formula	space group	case	theory	result
ordered AgTe0.5S0.5	Cmc2_1	-	MVS	density of states N(E) averaged over approximately E_F ± 0.4 eV 0.068 states/eV per atom
Cu7Si	Fm-3m	-	HSE06 hybrid DFT	density of states N(E) averaged over approximately E_F ± 0.4 eV 0.187 states/eV per atom
WRh3	P6_3/mmc	Ru(Rh) defect, 1-in-18 replacement	HSE06 hybrid DFT	density of states N(E) averaged over approximately E_F ± 0.4 eV 0.513 states/eV per atom
IrCo2Ag	R-3m	Ni(Co) defect (next to 9 Co and 3 Ir), 25% Ni-doped	MS-B86bl	density of states N(E) averaged over approximately E_F ± 0.4 eV 0.958 states/eV per atom; degree of spin polarisation around E_F -42.91 %; total spin magnetic moment of the cell 6.012 μ_B; largest atomic spin magnetic moment 1.935 μ_B